Computed values

Q: What does r2SCAN+rVV10 give for melt-quenched amorphous Hf<sub>0.54</sub>Zr<sub>0.46</sub>O<sub>x</sub>N<sub>y</sub> (N/(N+O) = 0.5) (remark: a learned potential made the glass)?
A: The mass density ρ<sub>m</sub> is 8.063 g/cm3, the Young's modulus of elasticity is 163 GPa, the cation coordination number (mean) is 6.03, the average bond distance is 2.157 Å and the formation energy is -2.66 eV atom⁻¹.

Task: estimate the r2SCAN+rVV10 result for melt-quenched amorphous As<sub>16</sub>Te<sub>84</sub> (remark: a learned potential made the glass).
Answer: mass density ρ<sub>m</sub> 5.627 g/cm3, Young's modulus of elasticity 18.0 GPa, average coordination number 2.35, average bond distance 2.777 Å and formation energy 0.126 eV atom⁻¹